Simulation summary

r2SCAN predicts that tetragonal Mn₄Ni₁₅Ga in P4/mmm has a bulk modulus of 192 GPa.
r2SCAN gives monoclinic Hf₃Zr₂N₄ in C2/m a bulk modulus of 228 GPa.
r²SCAN+rVV10 predicts that monoclinic Bi₅Cu₄S₁₀ in C2/m has a modulus of elasticity in shear of 23 GPa and an elastic modulus of 60 GPa.
r2SCAN predicts that SrLaMgRuO6 in P21 has a volume of 12.3 Å^3/atom.
r2SCAN predicts that orthorhombic Zr₃AsN in Cmcm has a volume of 16.7 Å^3/atom.
r²SCAN+rVV10 gives monoclinic CrHfTe₄ in P2/m (remark: the magnetic order is undecided) a magnetic moment per atom of 0.44 μ_B/atom.
the study of a defect (r²SCAN, against HSE06's band edges) gives the point defect Teᵢ in hexagonal InTa₇O₁₉ in P6̄c2 a defect formation energy for a midgap Fermi level, minimized over the allowed atomic chemical potentials of -1.91 eV and a midgap interstitial formation energy E_form relative to the elemental phase of -1.91 eV.
r²SCAN+rVV10 predicts that PtSe in P42/m has an E_f of -0.36 eV atom⁻¹.